First-principles data

## N at the coincidence-site interface joining Mo(001) to TiN(001), 0.79 nm² of interface per solute atom, surface cell ratio 8:9, relative rotation 45°, residual TiN strain -0.7% / -0.7%
GGA-PBEsol results
remark: the same calculation in r2SCAN missed its lab check; an idealized interface, with no sites tried inside the TiN
Rice-Wang strengthening energy per solute atom (positive = strengthening, negative = embrittling), solute remaining on the TiN surface: 2.47 eV

## gas-phase conversion of TaBr5 to Ta(SiCl3)Br4 via silylation by SiHCl3 with release of HBr
ωB97X-D3(BJ) results
entropy of activation at 298 K with respect to the free reactants (singlet channel, 1 bar standard state): -180.6 J/(mol K)
ΔZPE‡ (singlet, relative to separated reactants): -4.5 kJ mol⁻¹

## amorphous Ga-Zn oxide (Ga:Zn = 1:1), Ga atom (bonded to 4 O at 1.84 to 1.87 Å), defect-free, quenched sample 1
r²SCAN results
remark: such values missed their lab check; a learned potential made the glass
nuclear quadrupole coupling constant C_Q of ⁷¹Ga: 12.6 MHz
quadrupolar asymmetry parameter η_Q: 0.61

## one CO2 molecule on free-standing monolayer h-BN with a ten-atom hole (two fused rings) whose 8 rim atoms each carry one H, the relaxed defect's two sides differ, and one is called the upper, at the transition state for passing through
r2SCAN+rVV10 results
remark: within the noise
harmonic frequency of the guest's 6th highest mode (frozen sheet): 92 cm^-1
harmonic frequency of the guest's 7th highest mode (frozen sheet): 30 cm^-1
harmonic frequency of the guest's 8th highest mode (frozen sheet): 22 cm^-1
imaginary frequency along the path in the rigid-sheet approximation: 65 cm^-1

## the first transition state in the aqueous cleavage of the Si-N bond of SiF3-N(SiH3)2 (a cluster model of silicon nitride) by H3PO4, 3 further explicit waters, etchant at 1 mol/L, associative path; at this point: Si-O forms
ωB97M-V/SMD//B3LYP-D4 results
Wiberg bond order between the central Si and the leaving N: 0.81
central Si atomic charge (IAO): 2.02 e
IAO-derived partial atomic charge on the N being displaced: -1.35 e
Wiberg bond order of the Si–O bond being formed: 0.14

## bcc-Mo(110)/4-monolayer bcc-Ta(110)/bcc-Mo(110) stack, ordered bottom → top, strained ≤3.1%, close-packed directions in parallel
RPBE results
remark: the same calculation in r2SCAN missed its lab check; an idealized interface
thermodynamic work of adhesion, Ta/upper Mo interface: 5.23 J m⁻²

## single gas-phase pair of neutral Br and Zr atoms, lowest-lying state found, central collision (b = 0), energy in the centre-of-mass frame
scalar-relativistic Hartree-Fock results
remark: not checked against measurements
classical turning point at 1000 eV: 0.628 angstrom
classical turning point at 3000 eV: 0.4498 angstrom

## elementary step TiH(NH)* → TiH* + NH* on TiN(100) with mixed N/Ti termination
harmonic transition-state theory on optB88-vdW//rev-vdW-DF2 results
remark: the same calculation in rev-vdW-DF2 missed its lab check on barriers
base-10 logarithm of the forward reaction rate constant in s⁻¹ at 200 °C: -13.4
base-10 logarithm of the forward reaction rate constant in s⁻¹ at 300 °C: -8.8
base-10 logarithm of the forward reaction rate constant in s⁻¹ at 400 °C: -5.6
log10 of the site-normalized backward rate constant in s⁻¹ at unit coverages, 300 °C: 11.1